revTPSS gives Mg4SSe2Te in C222 a harmonic mean of the directional hole effective masses of 1.330 m₀.
DFT-PBEsol gives Ag2HgSnS2Se2 in Amm2 a volume of 25.6 A^3/atom.